Task: estimate the r²SCAN with independent particles and HSE06's gap, at 589 nm result for dolomite-type CaSnB2O6.
Answer: birefringence at 589 nm (if below the direct band gap) 0.075 and real part of the refractive index at 589 nm (provided the direct gap exceeds the photon energy) 1.74

Q: What does r²SCAN with independent particles and HSE06's gap, at 589 nm give for Al10ZnO16 (R3m, No. 160)?
A: The birefringence at 589 nm (if below the direct band gap) is 0.010 and the real part of the refractive index at 589 nm (provided the direct gap exceeds the photon energy) is 1.71.

Task: estimate the r²SCAN with independent particles and HSE06's gap, at 589 nm result for ordered Mg0.5Zn0.5S (P-4m2, No. 115).
Answer: birefringence at 589 nm (if below the direct band gap) 0.015 and real part of the refractive index at 589 nm (provided the direct gap exceeds the photon energy) 2.19

Q: What does r²SCAN with independent particles and HSE06's gap, at 589 nm give for wurtzite AlN (P63mc, No. 186)?
A: The birefringence at 589 nm (if below the direct band gap) is 0.040 and the real part of the refractive index at 589 nm (provided the direct gap exceeds the photon energy) is 2.02.

Q: What does r²SCAN with independent particles and HSE06's gap, at 589 nm give for Bi7O5F11 (C2, No. 5)?
A: The birefringence at 589 nm (if below the direct band gap) is 0.093 and the real part of the refractive index at 589 nm (provided the direct gap exceeds the photon energy) is 2.03.

Task: estimate the r²SCAN with independent particles and G0W0's gap, at 589 nm result for Sr2SbCl (I41/amd, No. 141).
Answer: birefringence at 589 nm (if below the direct band gap) 0.403 and real part of the refractive index at 589 nm (provided the direct gap exceeds the photon energy) 2.69

Task: estimate the r²SCAN+rVV10 with independent particles and HSE06's gap, at 589 nm result for InSbBr6 (C2).
Answer: birefringence at 589 nm (if below the direct band gap) 0.057 and real part of the refractive index at 589 nm (provided the direct gap exceeds the photon energy) 2.34

Q: What does r²SCAN with independent particles and HSE06's gap, at 589 nm give for Ti2PbO6 (Pbcn, No. 60)?
A: The birefringence at 589 nm (if below the direct band gap) is 0.129 and the real part of the refractive index at 589 nm (provided the direct gap exceeds the photon energy) is 2.50.

Q: What does r²SCAN with independent particles and HSE06's gap, at 589 nm give for ScKGe2O6 (C2/c, No. 15)?
A: The birefringence at 589 nm (if below the direct band gap) is 0.052 and the real part of the refractive index at 589 nm (provided the direct gap exceeds the photon energy) is 1.78.

Task: estimate the r²SCAN+U with independent particles and r²SCAN+U's gap, at 589 nm result for TiGd2O5 (Pnma, No. 62).
Answer: birefringence at 589 nm (if below the direct band gap) 0.022 and real part of the refractive index at 589 nm (provided the direct gap exceeds the photon energy) 2.18

Q: What does r²SCAN with independent particles and HSE06's gap, at 589 nm give for SnCa6O8 (Fm-3m, No. 225)?
A: The birefringence at 589 nm (if below the direct band gap) is 0.000 and the real part of the refractive index at 589 nm (provided the direct gap exceeds the photon energy) is 1.82.

Task: estimate the r²SCAN with independent particles and HSE06's gap, at 589 nm result for ordered Mg0.5Zn0.5O (Pna21, No. 33).
Answer: birefringence at 589 nm (if below the direct band gap) 0.012 and real part of the refractive index at 589 nm (provided the direct gap exceeds the photon energy) 1.80